Calculated properties

Q: What does TPSS give for Pb2TiSnO6 in Pmm2?
A: The orientationally averaged effective hole mass (harmonic average) is 0.668 mₑ.

Q: What does PBE+D3(BJ) give for a two-dimensional crystal of CuAlI4 (under an in-plane biaxial strain of -0.5%) (remark: doubtful)?
A: The orientationally averaged effective hole mass (harmonic average) is 0.804 mₑ.

Q: What does DFT (r2SCAN) give for bixbyite In2O3 in Ia-3 ((001) in-plane biaxial strain of -3%, no out-of-plane cell relaxation) (remark: doubtful)?
A: The orientationally averaged effective hole mass (harmonic average) is 3.067 mₑ.

Task: estimate the vdW-DF2 result for ordered PbZr0.5Hf0.5O3 in Cm.
Answer: orientationally averaged effective hole mass (harmonic average) 1.918 mₑ